First-principles data

We ran DFT-r2SCAN on a Cd substitutional on Cu in delafossite LaCuO₂ [R-3m, No. 166] (25% Cd) and found that its lattice constant a is 3.844 Å, its lattice constant c is 17.55 Å and its change in volume per atom is 3.431 %.
When a Sn substitutional on As (site 1 of 3) in monoclinic GaAlBAs₃ [Cm, No. 8] (1 in 18) is calculated with DFT-r2SCAN, the lattice constant a is 12.74 Å, the lattice constant b is 3.742 Å, the lattice constant c is 5.514 Å, the mean distance from the doped site to its nearest neighbour is 2.224 Å and the change in volume per atom is 1.292 %.